Simulation summary

compound  symmetry  case  theory  remark  result
BeP2Sn  I-42d  -  PET-OMAD-S (machine-learned potential)  without LO-TO splitting  ω_max(Γ) 592 cm-1
Ag3AuSn2  P-3m1  lattice fixed to that of Pd3AuSn2  AM05  -  mean density of states in a window of roughly ±0.2 eV centred on E_F 0.338 states/eV per atom
AlIrRhZn  F-43m  -  LDA (VWN)  -  calculated energy gap 0.00 eV
RhIr4Al5  P4/mmm  -  LAK  -  heat of formation -1.10 eV per atom